Simulation summary

Calculations on the recoil ejection of GeO from the surface of O/Ge(100) at a coverage of 1.6 nm⁻² (substrate initially bare with p(2×2) buckled dimers) (6.565 eV outward recoil normal to the surface applied to all of GeO including shared ligands, one trajectory, 3 Ge-Ge, 1 Ge-O, 1 O-Ge bonds to the surface, Ge 0.82 Å below the highest atom, A = 1.28 nm², T = 0 K) with r2SCAN molecular dynamics yield an instantaneous restoring force experienced by the GeO moiety at time 14.96 fs of 3.81 eV/Å, an instantaneous restoring force experienced by the GeO moiety at time 30.94 fs of 3.52 eV/Å, an instantaneous restoring force experienced by the GeO moiety at time 51.82 fs of 2.03 eV/Å, an instantaneous restoring force experienced by the GeO moiety at time 75.73 fs of 0.72 eV/Å, an instantaneous restoring force experienced by the GeO moiety at time 101.35 fs of 1.59 eV/Å and an instantaneous restoring force experienced by the GeO moiety at time 135.63 fs of 0.50 eV/Å. Calculations on an O atom (bonded to 3 In at 2.08 to 2.18 Å) in amorphous ternary oxide containing indium and gallium in a mole ratio of 2 to 1 (no defects, quench #7) with r2SCAN with semicore states (remark: such values missed their lab check; a learned potential made the glass) yield a ¹⁷O quadrupolar coupling constant C_Q of 2.46 MHz.